Simulation summary

Calculations on HgCu$_2$SiSe$_3$S [#8] with r2SCAN meta-GGA yield a minimum anti-site pair energy of 0.35 eV. With r2SCAN meta-GGA, we obtain for a dilute Sn solute in Hf2MoC3 [P-3m1] a Sn solution energy E$_{sol}$ of 3.44 eV, a ΔH$_{sol}$(Sn) at saturation of 3.44 eV and a ΔV$_{rel}$(Sn) of 6.9 Å³. With r2SCAN meta-GGA, we obtain for O3-type CrKO$_2$ a volumetric mass density of 4.28 g/cm^3, a signed distance to the hull of all other phases (positive above) of -52 meV per atom and a cohesive energy (E$_{coh}$) of 4.65 eV per atom. Calculations on PbZrO3 [Amm2] with HSE06 hybrid DFT yield a calculated smallest direct gap of 3.98 eV. With r²SCAN+rVV10, we obtain for Nd$_2$TeS$_2$ [#164] a bulk modulus K of 63 GPa. Calculations on the (10$\bar{1}$7) face of calcium aluminum silicide Ca$_2$Al$_3$Si [#166] with r2SCAN meta-GGA yield an E$_{surf}$ of 0.90 J/m2. With r2SCAN meta-GGA, we obtain for the (103) face of Lu-Ni-Ga compound Lu$_3$Ni$_2$Ga$_4$ [#62] (spin-unpolarized) an electron work function of 3.36 eV. With r2SCAN meta-GGA, we obtain for Ca2Ir2Si [C2/c] a shear modulus μ of 44 GPa and a Young modulus of 115 GPa. With r²SCANh, we obtain for Ga12Al3BiP16 [I-43m] a formation energy of -0.49 eV per atom. Calculations on the silver bismuth telluride AgBiTe [#12] with r²SCAN+rVV10 yield a bulk modulus K of 34 GPa. With r2SCAN meta-GGA, we obtain for orthorhombic BaBr$_2$ [#62] a volumetric mass density of 4.76 g/cm^3 and a cohesive energy (E$_{coh}$) of 4.11 eV per atom. As measured, it has a density of 4.781 g/cm³ (orthorhombic, 298 K) and a cohesive energy of 3.97 eV per atom. With r²SCAN+rVV10, we obtain for the Au-Sn compound Au$_2$Sn$_3$ [#194] a shear modulus μ of 17 GPa and a Young modulus of 48 GPa. With r2SCAN meta-GGA, we obtain for the (131) surface of Ni5Si [Cmmm] an electron work function of 4.99 eV. With HSEsol, we obtain for Al$_{31}$ScSb$_{16}$P$_{16}$ [#5] an atomic volume of 24.2 Å³ per atom. Calculations on the magnesium cadmium tin phosphide MgCdSn$_2$P$_4$ [#82] with a fit to the RPA's screening (on r²SCAN's bands) yield a screening parameter μ of 1.18 Å⁻¹. With r2SCAN meta-GGA, we obtain for Ne at an interstitial site in aluminum germanide Al$_8$Ge [#139] an excess volume of the cell with one added Ne atom over the pristine cell of 42.4 Å³ and a Ne-induced change in net cell magnetic moment (one atom added) of 0.00 Bohr magnetons. With r2SCAN meta-GGA, we obtain for NaSr3Be3(BO3)3F4 [R3m] a volumetric mass density of 3.52 g/cm^3, a signed distance to the hull of all other phases (positive above) of 44 meV per atom and a cohesive energy (E$_{coh}$) of 6.01 eV per atom. Calculations on the Ca-In-Sn compound Ca$_3$InSn$_3$ [#44] with r²SCAN+rVV10 yield a shear modulus μ of 21 GPa and a Young modulus of 54 GPa. With the study of doping limits (r²SCAN, against HSE06's band edges), we obtain for CdAg$_4$Ge$_2$S$_7$ [#9] an n-type doping limit below the CBM of 0.69 eV and a p-type Fermi level limit above E$_v$ of 0.43 eV. With r2SCAN meta-GGA, we obtain for the calcium rhodium silicide Ca$_2$Rh$_3$Si [#166] a bulk modulus K of 129 GPa. With the study of a defect in HSE06 (with r²SCAN's lattice and size correction), we obtain for a Ti substitutional on Cd in pyrochlore Ta$_2$Cd$_2$O$_7$ a HSE06-calculated depth ΔE of the deepest defect level from the closer of E$_c$ and E$_v$ of 0.32 eV. Calculations on Mn$_4$CaSr$_7$Ge$_8$O$_4$S$_{24}$ [#8] with r2SCAN meta-GGA yield a bulk modulus K of 46 GPa. With r2SCAN meta-GGA, we obtain for the praseodymium mercury oxide Pr$_2$HgO$_2$ [#139] a crystal elongation from the Wulff construction of 1, an equilibrium crystal shape (ECS) flatness of 1.38, an average surface energy γ$_{avg}$ of the Wulff particle of 0.81 J/m2, a formation energy at a particle size of 5 nm of -2.401 eV per atom, a particle sphericity from the Wulff construction of 0.90 and a contribution of {001} to the surface area of the equilibrium crystal shape (ECS) of 5 %. With the study of a defect (r²SCAN, against HSE06's band edges), we obtain for interstitial Na in Bi4Si3O12 [I-43d] a defect formation energy E$_f$ (E$_F$ at midgap, most favorable chemical potentials) of 0.88 eV and a ΔE$_f$ of the interstitial (E$_F$ at mid-gap, μ of the pure element) of -0.96 eV.